DFT results

Q: What does PET-OMat-S+D3(BJ) (machine-learned potential) give for Hf4InPd4Sb2Tl (I-4, #82)?
A: The second-order elastic constant C44 is 65.97 GPa, the Poisson's ratio (Hill) is 0.305, the aggregate compressional wave velocity VP is 4.303 km/s, the polycrystalline transverse sound velocity is 2.278 km/s and the Debye temperature ΘD from the average sound velocity is 275.3 K.

Task: estimate the MACE-MPA-0 (machine-learned potential) result for NiIr7 (I4/mmm).
Answer: second-order elastic constant C44 212.2 GPa, Poisson's ratio (Hill) 0.290, aggregate compressional wave velocity VP 5.570 km/s, polycrystalline transverse sound velocity 3.029 km/s and Debye temperature ΘD from the average sound velocity 416.5 K

Q: What does PET-OMat-S (machine-learned potential) give for MnNb3Si2Sn2 (P-6m2, #187)?
A: The second-order elastic constant C44 is 119.7 GPa, the Poisson's ratio (Hill) is 0.259, the aggregate compressional wave velocity VP is 5.377 km/s, the polycrystalline transverse sound velocity is 3.066 km/s and the Debye temperature ΘD from the average sound velocity is 383.3 K.

Task: estimate the SevenNet-0 (machine-learned potential) result for Ga2AlNP2 (P3m1).
Answer: second-order elastic constant C44 30.57 GPa, Poisson's ratio (Hill) 0.341, calculated Vickers hardness (empirical relation) 4.488 GPa, aggregate compressional wave velocity VP 5.752 km/s, polycrystalline transverse sound velocity 2.824 km/s and Debye temperature ΘD from the average sound velocity 360.3 K

Task: estimate the r2SCAN result for Na2Se4SiZn (I-4, #82) (pressure: 2 GPa).
Answer: second-order elastic constant C44 19.41 GPa

Task: estimate the PET-MAD-S 1.6 (machine-learned potential) result for Al3As5In4P2 (R3m, #160).
Answer: second-order elastic constant C44 28.22 GPa, Poisson's ratio (Hill) 0.286, calculated Vickers hardness (empirical relation) 4.794 GPa, aggregate compressional wave velocity VP 4.807 km/s, polycrystalline transverse sound velocity 2.630 km/s and Debye temperature ΘD from the average sound velocity 297.6 K

Q: What does MACE-MPA-0 (machine-learned potential) give for Ti4CrAlN2 (P-6m2)?
A: The second-order elastic constant C44 is 90.06 GPa, the Poisson's ratio (Hill) is 0.250, the aggregate compressional wave velocity VP is 7.575 km/s, the polycrystalline transverse sound velocity is 4.375 km/s and the Debye temperature ΘD from the average sound velocity is 617.4 K.

Q: What does MACE-MPA-0 (machine-learned potential) give for the gallium bismuth sulfide GaBiS2 (R-3m, #166)?
A: The second-order elastic constant C44 is 30.23 GPa, the Poisson's ratio (Hill) is 0.306, the aggregate compressional wave velocity VP is 3.464 km/s, the polycrystalline transverse sound velocity is 1.830 km/s and the Debye temperature ΘD from the average sound velocity is 208.2 K.

Task: estimate the PET-OMat-S (machine-learned potential) result for intermetallic TaCuGa2 (P4/mmm, #123).
Answer: second-order elastic constant C44 72.91 GPa, Poisson's ratio (Hill) 0.276, aggregate compressional wave velocity VP 4.652 km/s, polycrystalline transverse sound velocity 2.586 km/s and Debye temperature ΘD from the average sound velocity 347.8 K

Q: What does PET-OMat-S (machine-learned potential) give for intermetallic La2PdNiPb2 (P-6m2, #187)?
A: The second-order elastic constant C44 is 29.86 GPa, the Poisson's ratio (Hill) is 0.357, the aggregate compressional wave velocity VP is 3.148 km/s, the polycrystalline transverse sound velocity is 1.483 km/s and the Debye temperature ΘD from the average sound velocity is 169.3 K.

Task: estimate the PBEsol result for intermetallic CdPtSn (F-43m, #216).
Answer: second-order elastic constant C44 27.53 GPa, Poisson's ratio (Hill) 0.390, aggregate compressional wave velocity VP 3.597 km/s, polycrystalline transverse sound velocity 1.529 km/s and Debye temperature ΘD from the average sound velocity 185.6 K